Simulation summary

| formula | space group | case | method | quadrupole coupling eQVzz/h of ²⁷Al [MHz] | field-gradient asymmetry η | net spin on the atom (in its Voronoi cell) [electrons] | net s spin on the atom (in its PAW sphere) [electrons] | net p spin on the atom (in its PAW sphere) [electrons] | net d spin on the atom (in its PAW sphere) [electrons] |
|---|---|---|---|---|---|---|---|---|---|
| α-Al2O3 | R-3c | Ag on Al's site, charge 0, spin 1, about C3 symmetry, nucleus: Al with 6 O at 1.86 to 1.99 Å, 2.72 Å from the atom with the most spin | hybrid DFT (HSE06) | 3.25 | 0.00 | -0.005 | -0.001 | -0.002 | -0.001 |
| AlN | - | titanium at the aluminum position, charge 0, spin 1/2, about Cs symmetry, nucleus: Al with 4 N at 1.88 to 1.90 Å, 3.16 Å from the atom with the most spin, mean of 2 alike | hybrid DFT (HSE06) | 2.18 | 0.76 | 0.006 | 0.001 | 0.002 | 0.001 |